Calculated properties

Compound & Space group & System & Theory & Result \\
\hline
monoclinic HgCl$_3$ & C2 & - & DD-r2SCANH & calculated smallest direct gap 5.032 eV \\
1T-VSe$_2$ & - & under biaxial strain of -1.6% in the (0001) plane & SCAN & density of states within about 0.2 eV of the Fermi level 0.503 states/eV per atom; mean Fermi velocity 1.950 10⁵ m/s; spin polarisation near the Fermi level 74.61 %; largest spin moment on one atom 1.325 μB \\